Calculated properties

We ran HSE06 on r2SCAN geometries on an O atom (bonded to 1 In, 1 Ga and 2 Zn at 1.95 to 2.25 Å) in a-InGaZnO<sub>4</sub> (cooling rate 270 K/ps) (pristine, quenched model 5) (remark: such values missed their lab check; a learned potential made the glass) and found that its ¹⁷O quadrupole coupling constant (C_Q) is 1.98 MHz.